{"compound": "orthorhombic Nb5V2C3N4", "space_group": "Imm2", "system": "-2.4% biaxial strain parallel to (001)", "method": "PBEsol", "theoretical energy gap [eV]": 0.00}